Computed values

Y2MgF8 (C2/m); DFT (r2SCAN); electron mass 2° off the c-axis: 0.66 m_e; effective mass of electrons at an angle of 2° to the normal of the (100) plane: 0.80 m_e; electron effective mass along [010]: 1.2 m_e